monoclinic Y2S3 (space group C2/m, #12) / r²SCAN+rVV10 / nearest-neighbour bond length d(Y–S): 2.71 Å
tetragonal CuMg6MnO8 (space group P4/mmm, #123) / r²SCAN+U / nearest-neighbour bond length d(Mg–O): 2.09 Å / nearest-neighbour bond length d(Cu–O): 2.11 Å / nearest-neighbour bond length d(Mn–O): 2.11 Å
tetragonal SrAg2GaS4 (space group I-42m, #121) / r2SCAN / nearest-neighbour bond length d(Ga–S): 2.28 Å / nearest-neighbour bond length d(Ag–S): 2.53 Å / nearest-neighbour bond length d(Sr–S): 3.09 Å
monoclinic SrCu(TeO3)2 (space group C2/c, #15) / r2SCAN / nearest-neighbour bond length d(Te–O): 1.84 Å / nearest-neighbour bond length d(Cu–O): 1.93 Å / nearest-neighbour bond length d(Sr–O): 2.58 Å
Ca2Pt4InSn3 (space group P-4m2) / r2SCAN / nearest-neighbour bond length d(Pt–Sn): 2.59 Å / nearest-neighbour bond length d(Pt–In): 2.70 Å / nearest-neighbour bond length d(Ca–Sn): 3.42 Å
monoclinic C12H18Au2CuN6 (space group P21, #4) / r²SCAN+rVV10 / nearest-neighbour bond length d(N–H): 1.02 Å / nearest-neighbour bond length d(C–H): 1.09 Å / nearest-neighbour bond length d(C–N): 1.16 Å / nearest-neighbour bond length d(Cu–N): 1.96 Å / nearest-neighbour bond length d(Au–C): 1.97 Å
orthorhombic Zr6TaIn5 (space group Cmmm, #65) / r2SCAN / nearest-neighbour bond length d(Zr–In): 3.00 Å / nearest-neighbour bond length d(Zr–Ta): 3.03 Å
FeNi2Pt (space group I4/mmm) / r2SCAN / nearest-neighbour bond length d(Fe–Ni): 2.58 Å / nearest-neighbour bond length d(Ni–Pt): 2.58 Å
Tl3CdBr6 (space group P21/c) / r²SCAN+rVV10 / nearest-neighbour bond length d(Cd–Br): 2.74 Å / nearest-neighbour bond length d(Tl–Br): 2.94 Å
triclinic C17H19ClN2O (space group P-1, #2) / r²SCAN+rVV10 / nearest-neighbour bond length d(C–Cl): 1.74 Å
orthorhombic CuCoTiS4 (space group Imma, #74) / r2SCAN / nearest-neighbour bond length d(Cu–S): 2.24 Å / nearest-neighbour bond length d(Co–S): 2.31 Å / nearest-neighbour bond length d(Ti–S): 2.41 Å
MoCrP2 (space group P63/mmc) / r2SCAN / nearest-neighbour bond length d(Cr–P): 2.42 Å / nearest-neighbour bond length d(Mo–P): 2.46 Å
rhombohedral TlPaCl6 (space group R-3, #148) / r²SCAN+rVV10 / nearest-neighbour bond length d(Pa–Cl): 2.55 Å / nearest-neighbour bond length d(Tl–Cl): 3.18 Å
tetragonal GdBi2O4F (space group P4/mmm, #123) / r2SCAN / nearest-neighbour bond length d(Bi–O): 2.22 Å / nearest-neighbour bond length d(Gd–O): 2.39 Å / nearest-neighbour bond length d(Bi–F): 3.22 Å
orthorhombic SrCaCdP2 (space group Cmc21, #36) / r²SCAN+rVV10 / nearest-neighbour bond length d(Cd–P): 2.59 Å / nearest-neighbour bond length d(Ca–P): 2.86 Å / nearest-neighbour bond length d(Sr–P): 3.04 Å
cubic LaAu4In (space group F-43m, #216) / r2SCAN / minimum Au–Au interatomic distance: 2.81 Å / nearest-neighbour bond length d(Au–In): 3.31 Å / nearest-neighbour bond length d(La–Au): 3.31 Å